Simulation summary

crystal, space group, system, functional, remark, result
Al4InSb4As, Cm, -, PET-MAD-S 1.6+D3(BJ) (machine-learned potential), -, volume 29 Å3/atom
Li4Sr3BaSb4, C2/m, -, HSE06 hybrid DFT, -, calculated band gap 1.3 eV
Ta2ScLuO8, C2, constrained to the YLuTa2O8 lattice, DFT (PBEsol), without LO-TO splitting, highest-frequency Γ mode without LO–TO splitting 777 1/cm
NaGeNO, Pmmn, -, DFT (PBEsol), -, min. optical phonon freq. at Γ (imag. as negative) -233.4 1/cm
ZrScMg, P4/nmm, -, r2SCAN meta-GGA, -, phonon-limited basal-plane resistivity at 300 K 32.48 μΩ cm; phonon-limited resistivity along the c axis at 300 K 112.8 μΩ cm; λe-ph 0.500; average distance an electron travels between collisions at 300 K 6.812 nm
Cd2Sr3BaSb4, Cm, -, DFT (PBEsol), doubtful, direction-averaged optical dielectric constant 12.15; isotropically averaged refractive index n(λ → ∞) 3.486
Ti4N3, Cmmm, uniaxial strain ε = -0.75% along [010], MACE-MPA-0 (machine-learned potential), without LO-TO splitting, highest-frequency Γ mode without LO–TO splitting 601 1/cm
PbCs2Sb2, Ibam, -, HISS, -, volume 49 Å3/atom
AlZn3Cu4, I4/mmm, -, WC, -, volume 12 Å3/atom
SO3, P2_1/c, "(001) biaxial strain, ε = +1.5%", DD-RSH-CAM, -, calculated minimum direct band gap 11.00 eV
ScLa2Y, P4/mmm, -, DFT (PBEsol), -, volume 31 Å3/atom
ZnAu2Cl4, I-42m, -, HSE06 hybrid DFT, -, conduction-band effective mass 0.34 m₀